Compound & Case & Method & Remark & Zero-point vibrational energy (ZPVE) correction to the forward barrier height, with H [eV] & ZPE correction to Ea,fwd with D in place of H [eV] & Zero-point contribution to the barrier of the back reaction with hydrogen [eV] & ZPE(transition state) − ZPE(final state) for deuterium [eV] & Reaction ZPE change, products minus reactants, with ¹H [eV] & Difference in zero-point energy between products and reactants, with deuterium [eV] \\
\hline
a regular Ga-O bond near the interface of amorphous HfO2 on amorphous InGa3Zn2O8 & 1.6 Å into the amorphous InGa3Zn2O8 from interface 2, total charge 0, reaction: among the atoms of Ga-O + H2, a step that breaks Ga-O, In-O, In-O, Hf-O, Hf-H and H-H and forms In-H, O-Hf and O-H & r²SCAN & one path at one site in one model; a more direct path may be much lower; the reactants have a lower arrangement; the products have a lower arrangement; only H's modes are counted; not checked against measurements & -0.057 & -0.040 & -0.078 & -0.055 & 0.021 & 0.015 \\
an O vacancy near the interface of HfO2/SiO2 on Si(001) & 0.1 Å into the amorphous HfO2 from interface 2, the first interface of SiO2 with HfO2, total charge +1, reaction: H in the O vacancy → the vacancy + H on a nearby anion & r²SCAN & one path at one site in one model; the products have a lower arrangement; only H's modes are counted, with one too many at the saddle; not checked against measurements & -0.021 & -0.015 & -0.093 & -0.066 & 0.072 & 0.051 \\
ordinary Si-O bond in the near-interface region of a-SiO₂ on a-InGaZnO₄, model 2 & 2.1 Å into the amorphous SiO2 from interface 1, total charge 0, reaction: Si-O + H2O → Si-OH + H-O & r²SCAN & one path at one site in one model; may include a change elsewhere in the stack; only H's modes are counted, with one too many at the saddle; not checked against measurements & -0.029 & -0.020 & -0.012 & -0.009 & -0.017 & -0.012 \\
an O vacancy near the interface of monoclinic HfO2(001) on amorphous SiO2 & 1.5 Å into the monoclinic HfO2 from interface 1, total charge +1, reaction: H in the O vacancy → the vacancy + H on a nearby anion & r²SCAN & one path at one site in one model; only H's modes are counted; not checked against measurements & -0.034 & -0.024 & -0.175 & -0.124 & 0.141 & 0.100 \\